Calculated properties

Calculations on Mg2Au3Ag3Hg (#8) with r²SCAN-L (remark: doubtful: it includes the strain energy of another functional's geometry) yield an energy of formation of -0.19 eV per atom.